crystal; symmetry; method; remark; result
Sc2Ag8Zn; C2/m; r2SCAN meta-GGA; -; "real part of the relative permittivity at 633 nm -3.3; ε2 at 633 nm 15"
La3SnS2; Immm; r2SCAN+rVV10; -; N(EF) with SOC 0.38 per eV per atom
KIrTeO6; Imma; r2SCAN meta-GGA; -; "a-axis electron effective mass 0.76 m₀; me*[001] 1.0 m₀; me*[010] 3.0 m₀"
TiAuZnAl; Pmmm; r2SCAN meta-GGA; -; "nearest-neighbour bond length d(Au–Al) 2.79 Å; nearest-neighbour bond length d(Ti–Zn) 2.79 Å"
C18H26Cl2N2; P-1; r2SCAN+rVV10 shifted to the HSE06 gap; -; "energy at which direct absorption first reaches 1 per micrometre 3.48 eV; calculated offset of the absorption onset above the band gap 0.12 eV; energy at which direct absorption first reaches 10 per micrometre 4.39 eV; α_direct at λ = 589 nm 0.00 per μm; ideal solar cell efficiency for a 0.5 μm thick absorber with direct absorption only 1.3 %"
CsKSnTe2Se; P-1; r2SCAN+rVV10; -; "size of the K NMR quadrupolar coupling CQ 0.574 MHz; K NQR frequency ν_NQR (highest line) 0.330 MHz; Vzz at the Sn nucleus 11.9 ×10²¹ V/m²; quadrupole asymmetry parameter for tin 0.81; Vzz at the Se nucleus 37.3 ×10²¹ V/m²; quadrupole asymmetry parameter for selenium 0.08"
C16H10ClN3O2Zn; P2_1/m; r2SCAN+rVV10; -; "nearest-neighbour bond length d(C–H) 1.08 Å; nearest-neighbour bond length d(C–O) 1.26 Å; nearest-neighbour bond length d(C–N) 1.34 Å; C–C nearest-neighbor distance 1.38 Å; nearest-neighbour bond length d(Zn–N) 2.09 Å; nearest-neighbour bond length d(Zn–Cl) 2.25 Å"
SrLaGaS4; P21/m; r2SCAN+rVV10; -; "b-axis hole mass mh,b 0.26 m₀; valence-band hole effective mass at an angle of 6° to a 2.5 m₀; hole eff. mass (6° from ab-plane normal) 5.5 m₀"
Th2(CN2)N2; I4/mmm; HSE06 hybrid DFT; -; calculated energy gap 2.16 eV
eta-carbide W3Ni3C; -; r2SCAN meta-GGA; metallic, and in good metals electrons carry most of the heat; "ratio of bulk to shear moduli (K/G) 2.13; compressional wave velocity 5.83 km/s; speed of sound (transverse waves) 3.13 km/s; average sound velocity 3.50 km/s; Debye temperature 456 K; lower limit of lattice thermal conductivity 1.3 W/(m·K)"
LiLaIn2Br6; P21/c; r2SCAN+rVV10; -; ΔHf -1.51 eV atom⁻¹
HfIr4Zn2Sn; P4/mmm; r2SCAN meta-GGA; -; "spectral reflectance R(λ) at 450 nm 50 %; spectral reflectance R(λ) at 550 nm 49 %; spectral reflectance R(λ) at 633 nm 51 %; spectral reflectance R(λ) at 650 nm 51 %"
LiPrGe2; Pnma; r2SCAN meta-GGA; -; bulk modulus K 60 GPa
ZnVSiO5; P-1; r2SCAN+U; -; saturation magnetic polarisation Js 0.13 T
KTbSiS4; P21; r2SCAN+rVV10; 4f levels left out; "energy above hull (E_hull) 0.0 meV atom⁻¹; crystallographic density Dx 3.48 g/cm^3"
SrAu3Ga; P6_3/mmc; r2SCAN meta-GGA; -; "imaginary part of the interband dielectric function at 0.5 eV 51; imaginary part of the interband dielectric function at 0.75 eV 30; imaginary part of the interband dielectric function at 1 eV 46; imaginary part of the interband dielectric function at 1.25 eV 37; imaginary part of the interband dielectric function at 1.5 eV 29; imaginary part of the interband dielectric function at 2 eV 15"